Computed values

According to r2SCAN meta-GGA, the Frank partial of vacancy type in BP (F-43m) (Burgers vector 1/3⟨111⟩, line along ⟨110⟩, fault plane (111), core structure: 5/7 ring, with every atom fourfold, dipole array with cores 13 Å apart) (remark: the same calculation in HSE06 missed its lab check; the cell has little or no gap, so it may not be converged; bands overlap or are partly filled) has an E_HOMO − E_VBM(bulk) over both dislocation cores, with bulk E_g = 1.42 eV of 0.58 eV and an E_LUMO − E_VBM(bulk), lowest over both cores (bulk E_g = 1.42 eV) of 0.56 eV.
According to optB88-vdW//r2SCAN+rVV10, the reaction PH3 → PH2* + H* (opening one of the surface's Si-Ge bonds) on dimerized (100) face of Si₀.₅Ge₀.₅ (2×1 reconstruction, every dimer atom singly H-terminated) (1.22 nm² supercell) (remark: r2SCAN+rVV10 missed its lab check on barriers; one random arrangement of the alloy) has an activation energy from the adsorbed state of 1.53 eV and an apparent activation energy relative to the separated reactants of 1.24 eV.
According to r2SCAN meta-GGA, an O atom (bonded to 2 In and 1 Ga; 4.00 Å from the defect) at an O vacancy (charge +2; the missing O was bonded to 1 In and 3 Zn; nearest metals In at 2.2 Å, Zn at 2.3 Å, Zn at 2.4 Å, Zn at 2.5 Å and Ga at 3.6 Å) in InGaZnO₄ in a low-density amorphous state at 5.24 g/cm³ (remark: not checked against measurements; a learned potential made the glass; includes a lasting rearrangement of the glass; without the cell's charged background, about 0.2 eV higher per unit of positive charge; with the core hole its sign may differ) has an initial-state O 1s core-level binding energy shift relative to the O average in the defect-free film of 0.03 eV and a ΔE_B(O 1s, initial state) with respect to the same site in the defect-free cell of 0.03 eV.
At the r2SCAN meta-GGA level, (111) cleavage through a layer of substitutional Au on Al sites in Al (Fm-3m) (1 Au per 4 primitive in-plane unit cells (planar density 3.63 × 10¹⁴ cm⁻²), electrically neutral cell, cleaved between layers initially 2.30 Å apart, Au on the relaxed fracture surface) shows a WF (of the face with Au) of 4.14 eV.